First-principles data

Q: What does HSE06 hybrid DFT give for ordered FrNiBr1.5Cl1.5 [R-3m, rhombohedral] (using the Fr2Pd2Br3Cl3 cell parameters)?
A: The theoretical E_gap is 2.0 eV.

Task: estimate the DFT-LDA result for Ca7Bi3O2 [I4/mmm] (+0.8% biaxial strain in the (001) plane).
Answer: theoretical E_gap 0.0 eV

Q: What does HSEsol give for Mg2 O6 Sb1 Y1 [R3, rhombohedral] (shear strain of +3.6% between the [0001] and [1-100] directions)?
A: The theoretical E_gap is 5.2 eV.

Task: estimate the r2SCAN+rVV10 result for Co1 Mn1 V6 [Cmmm, orthorhombic] (at 10 gigapascals).
Answer: theoretical E_gap 0.0 eV

Q: What does PBEsol+DMFT give for Al4 Co1 Pt1 Rh2 [R-3m, rhombohedral] (under biaxial strain of +2% in the (0001) plane, other dimensions fixed)?
A: The theoretical E_gap is 0.0 eV.

Task: estimate the r2SCAN-L result for Mo4 Nb3 Ru2 [P-3m1, trigonal].
Answer: theoretical E_gap 0.0 eV

Task: estimate the r2SCAN+D3(BJ) result for H3 S2 [P1, triclinic].
Answer: theoretical E_gap 3.8 eV

Task: estimate the DFT-LDA result for Na2 O1 [Fd-3m, cubic] (under biaxial strain of -2% in the (111) plane).
Answer: theoretical E_gap 1.2 eV

Q: What does DFT-LDA give for Cu1 Nb3 [P4/nmm, tetragonal]?
A: The theoretical E_gap is 0.0 eV.

Task: estimate the OFR2 result for Ba2 Ge1 Pt4 Sb3 [P-4m2, tetragonal] (under biaxial strain of +1.6% in the (110) plane).
Answer: theoretical E_gap 0.0 eV

Task: estimate the r2SCAN meta-GGA result for Al1 Cd8 [I4/mmm, tetragonal].
Answer: theoretical E_gap 0.0 eV

Task: estimate the B1WC result for wurtz-stannite Cu2FeSiS4 (up-up-down-down magnetic structure) (remark: doubtful).
Answer: theoretical E_gap 2.0 eV

Q: What does PBE0-1/3+SOC give for Rb2I3BrF2 [Amm2] (Amm2 order with 0% unlike pairs)?
A: The theoretical E_gap is 3.2 eV.

Task: estimate the HSE06 hybrid DFT result for RhPdAs [P4/nmm] (+1.6% uniaxial strain along [100]).
Answer: theoretical E_gap 0.0 eV

Q: What does r2SCAN meta-GGA give for Cr4 Ir4 Ru1 [Imm2, orthorhombic]?
A: The theoretical E_gap is 0.0 eV.

Q: What does r2SCAN0 give for ordered Cd0.4Hg0.2Zn0.4Te [I-4m2, tetragonal] (using the Mg2HgZn2Te5 cell parameters)?
A: The theoretical E_gap is 2.4 eV.